First-principles data

With rev-vdW-DF2, we obtain for the formation of NH2NH* and H* from N2H4* on the Rh(111) slab with EtCp preadsorbed at a surface density of 1.9 nm⁻² (A = 1.57 nm²) (remark: this method missed its lab check on clean surfaces' barriers) an activation barrier from the adsorbed reactant of 0.81 eV and a reverse activation barrier from the separately adsorbed products of 1.11 eV.
With r2SCAN+rVV10//rev-vdW-DF2, we obtain for the dissociation step *IrH(PF3)4 → *IrH(PF3)3 + *PF3 on P/Ir(111) with 5.0 P atoms per nm² already on the surface (A = 1.61 nm²) (remark: the same calculation in rev-vdW-DF2 missed its lab check on clean surfaces' barriers) an activation barrier from the adsorbed reactant of 0.81 eV and an energy of the transition state relative to the gas-phase reactant of 0.03 eV.